Computed values

With r2SCAN, we obtain for Sr2In3Sn2 (C2/m, no. 12) an electric field gradient (EFG) V_zz at strontium nuclei of -1.31 ×10²¹ V/m², a Sr quadrupolar asymmetry parameter η_Q of 0.59, an unsigned quadrupole coupling constant (QCC) of Sr of 9.65 MHz, a highest ν_NQR(Sr) of 1.56 MHz, an electric field gradient (EFG) V_zz at tin nuclei of 11.2 ×10²¹ V/m² and a Sn quadrupolar asymmetry parameter η_Q of 0.58.
With r²SCAN+U, we obtain for CoMnCrO4 (P4122, no. 91) a 2p orbital population per O atom (occupied states) of 5.1 and a centroid of the occupied O 2p PDOS (E_VBM = 0) of -4.59 eV.
Calculations on Sc6Rh2Ga (Immm, no. 71) with r2SCAN yield a shortest Sc–Rh distance of 2.54 Å and a shortest Sc–Ga distance of 2.88 Å.
With r2SCAN, we obtain for Hf2CBi (P63/mmc, no. 194) an imaginary dielectric function ε_2 (interband only) at 3 eV of 10 and an imaginary dielectric function ε_2 (interband only) at 5 eV of 13.
Calculations on HfCuSn (P63mc, no. 186) with r2SCAN yield a 5d orbital population per Hf atom (occupied states) of 3.3, an occupied Hf 5d band center relative to the Fermi level of -2.74 eV, a 3d orbital population per Cu atom (occupied states) of 9.7, an occupied Cu 3d band center relative to the Fermi level of -4.02 eV, a 5s orbital population per Sn atom (occupied states) of 1.3 and an occupied Sn 5s band center relative to the Fermi level of -8.86 eV.
Calculations on FeSb2 (Pnnm, no. 58) with r2SCAN yield a mean atoms-in-molecules (AIM) charge on Fe of 0.10 e and a mean atoms-in-molecules (AIM) charge on Sb of -0.05 e.
Calculations on K4VP2S9 (Pna21, no. 33) with r²SCAN+rVV10 yield an effective electron mass in the b direction of 6.0 m0.
With r2SCAN, we obtain for Ta4Nb3W2 (C2/m, no. 12) a 46 component of the elastic stiffness tensor in Voigt notation of 1.7 GPa.
With r²SCAN+rVV10, we obtain for C5H7ClNO4PZn (P21/c, no. 14) an unsigned quadrupole coupling constant (QCC) of Cl of 21.1 MHz and a highest ν_NQR(Cl) of 10.5 MHz.
Calculations on Ti4Mo2Si5 (Ibam) with r2SCAN yield an elastic shear modulus of 124 GPa, a modulus of elasticity in tension of 304 GPa, a Poisson ratio of 0.22, a crystal density of 5.45 g/cm³, a bulk modulus B of 182 GPa and a universal elastic anisotropy index of 0.04.
Calculations on rocksalt MgSe (Fm-3m, no. 225) with r2SCAN yield a 4p orbital population per Se atom (occupied states) of 5.4 and a centroid of the occupied Se 4p PDOS (E_VBM = 0) of -2.09 eV.
Calculations on Ti4NiSb2 (I4/mcm, no. 140) with r2SCAN yield a total magnetic moment per atom of 0.0 μB per atom.
Calculations on Rb3Ag2HP4O14 (P-1) with HSE06 yield a calculated E_g^dir of 2.44 eV.
Calculations on Ti2NiN (Cmcm, no. 63) with r2SCAN yield an ω_p of 3.54 eV, a root-mean-square Fermi velocity of 2.60 ×10⁵ m/s, a product of resistivity and mean free path of 11.1 ×10⁻¹⁶ Ω m², a ħω_p,min of 3.21 eV, a maximum Drude plasma frequency of 3.81 eV and a ρ × λ (best axis) of 10.4 ×10⁻¹⁶ Ω m².
Calculations on Mo6Fe3PtN2 (P21, no. 4) with r2SCAN yield an ω_p of 1.38 eV, a root-mean-square Fermi velocity of 1.36 ×10⁵ m/s, a product of resistivity and mean free path of 39.9 ×10⁻¹⁶ Ω m², a ħω_p,min of 1.32 eV, a maximum Drude plasma frequency of 1.44 eV and a ρ × λ (best axis) of 37.0 ×10⁻¹⁶ Ω m².
With r2SCAN, we obtain for TiVC (P3m1, no. 156) a μ_0M_s of 0.22 T and a spin polarisation at the Fermi level of -34 %.
With r2SCAN, we obtain for EuNiAl4Si2 (P4/mmm, no. 123) an imaginary dielectric function ε_2 (interband only) at 3 eV of 22 and an imaginary dielectric function ε_2 (interband only) at 5 eV of 9.3.
Calculations on BaSr2Ga2Si2 (Immm) with r2SCAN yield a shortest Ga–Si distance of 2.52 Å, a shortest Sr–Ga distance of 3.33 Å and a shortest Ba–Ga distance of 3.48 Å.
With r²SCAN+rVV10, we obtain for NbClF8 (Pcca, no. 54) a mean atoms-in-molecules (AIM) charge on Nb of 3.15 e, a mean atoms-in-molecules (AIM) charge on Cl of 1.48 e and a mean atoms-in-molecules (AIM) charge on F of -0.58 e.
Calculations on Sr6RhSb2 (P-62m, no. 189) with r²SCAN+rVV10 yield an atomic volume of 35 Å3/atom.
With r2SCAN, we obtain for Zr4MnBi2 (I4/mcm) a N(E_F) with SOC of 0.41 per eV per atom.
With r2SCAN, we obtain for ScMo13P9 (P-6m2, no. 187) a mean atoms-in-molecules (AIM) charge on Sc of 1.59 e, a mean atoms-in-molecules (AIM) charge on Mo of 0.61 e and a mean atoms-in-molecules (AIM) charge on P of -1.06 e.
Calculations on Nb3Fe8Sn (P3m1, no. 156) with r2SCAN yield an elastic shear modulus of 81.9 GPa, a modulus of elasticity in tension of 210 GPa, a Poisson ratio of 0.28, a crystal density of 8.44 g/cm³, a bulk modulus B of 158 GPa and a universal elastic anisotropy index of 0.12.
Calculations on Cs3Sc2CrTe6 (C2/m, no. 12) with r²SCAN+rVV10 yield a depth of the opposite-spin VBM below the overall VBM of 0.07 eV and an absolute difference between majority- and minority-spin CBM energies of 0.29 eV.